Computed values

When CrSnO4 [Cmmm] is calculated with SOGGA, the maximum local spin moment is 2.045 μ_B. When RbOsF6 [R-3m] is calculated with HSE06, the maximum local spin moment is 1.726 μ_B.